First-principles data

Ti2VPd8 (C2/m)
functional: r²SCAN
V/N: 15 Å³ per atom

AlAuPt₂ (No. 123)
functional: r²SCAN
V/N: 15 Å³ per atom

FeIr6Ga5 (Immm)
functional: r²SCAN
unscreened plasma frequency: 3.47 eV
root mean square (RMS) electron velocity on the Fermi surface: 4.06 ×10⁵ m/s
λ × ρ0: 24.9 ×10⁻¹⁶ Ω m²
plasma frequency along the direction where it is lowest: 3.28 eV
ωp,max: 3.69 eV
ρλ product along the best axis: 22.0 ×10⁻¹⁶ Ω m²

B2 ZnAu
functional: r²SCAN
ΔEf: -0.2 eV atom⁻¹
measured: formation enthalpy -46.1 kJ/mol (298 K)

AgPd₅Sb (No. 123)
functional: r²SCAN
occupation n_4d per Pd atom: 9.4
band center ε_4d − EF of occupied Pd states: -2.49 eV
occupation n_4d per Ag atom: 9.8
band center ε_4d − EF of occupied Ag states: -4.14 eV
occupation n_5s per Sb atom: 1.5
band center ε_5s − EF of occupied Sb states: -10.28 eV

TiSeO₃F₂ (No. 14)
functional: r2SCAN+rVV10
conduction-band effective mass: 11.00 m_e

Zn₈Ir₄Mg (No. 139)
functional: r²SCAN
reflectivity (450 nm): 37 %
reflectivity (550 nm): 44 %
reflectivity (633 nm): 55 %
reflectivity (650 nm): 57 %

RuMoV (No. 129)
functional: r²SCAN
mean Bader basin volume V_Bader of V: 9.7 Å3
mean Bader basin volume V_Bader of Mo: 15.8 Å3
mean Bader basin volume V_Bader of Ru: 17.1 Å3